DFT results

[r2SCAN] Ga2NP (space group P-4m2): cell volume per atom = 15.3 Å3/atom
[HSE06] Al3InSb2As2 (space group Cm, no. 8), +1.6% equibiaxial strain in (010): cell volume per atom = 27.9 Å3/atom